Simulation summary

PBE predicts that KHg4As3 in P4/mmm has a V/N of 27 Å^3/atom.